Calculated properties

| formula | case | method | remark | ΔE_uptake of the ligand [eV] |
|---|---|---|---|---|
| six-coordinate site of α-AlF3(01-12) | reaction Al* + F* + Ga(NMe2)3(g) → Al(NMe2)* + GaF(NMe2)2(g) at a top Al atom (originally bonded to 6 F), 1.92 nm² slab cell | r2SCAN+rVV10 | not checked against measurements | 0.37 |
| GaF3(01-12) with a single extra GaF3 formula unit | reaction Ga(OCH3)2* + F* + Si(CH3)3(OCH3)(g) → Ga(OCH3)3* + SiF(CH3)3(g) at the added Ga atom (originally bonded to 6 F), 2.01 nm² slab cell | ωB97M-V//r2SCAN+rVV10 | not checked against measurements | -0.67 |